Calculated properties

Task: estimate the transition-state theory on HSE06-D3(BJ)//r²SCAN+rVV10 result for the reaction O-H* + Si(nPr)Cl3 → O-Si(nPr)Cl2* + HCl (Si(nPr)Cl3 = trichloro(propyl)silane) on amorphous Al$_2$O$_3$ surface with an OH density of 7.2 nm⁻² (in-plane cell area 1.11 nm², pressure of the gas 10 Pa) (remark: r2SCAN+rVV10 missed its lab check on sticking probabilities; includes a surface proton's move; one patch of a glass that a learned potential made; other bonds change too; the slab has a lower form).
Answer: log10 of the site-normalised net rate (s⁻¹) at 150 °C, parallel reactions not considered 4.3, log10 of the site-normalised net rate (s⁻¹) at 250 °C, parallel reactions not considered 4.2, log10 of the site-normalised net rate (s⁻¹) at 350 °C, parallel reactions not considered 4.1 and log10 of the site-normalised net rate (s⁻¹) at 450 °C, parallel reactions not considered 3.6